molybdenum(IV) oxide, sheet by HSE06@PBE → ionization potential 6.99 eV
MgZnO2 (P-4m2) by DFT-PBE → density ρ 4.117 g/cc, ⟨d$_{NN}$⟩ 1.991 Å, cell parameter a 3.284 Å, c-axis lattice parameter 4.551 Å, Mg-site bond length averaged over the 4 nearest neighbours 1.984 Å
intermetallic Au$_3$AgSn$_4$ (#146) by DFT-PBE → electronic density of states near the Fermi level (within about 0.2 eV) 0.457 states/eV per atom
yttrium scandium indium nitride (YSc$_2$In$_2$N$_5$) (#44) by optB88-vdW (remark: doubtful) → reciprocal of the direction-averaged inverse hole effective mass 0.399 m_0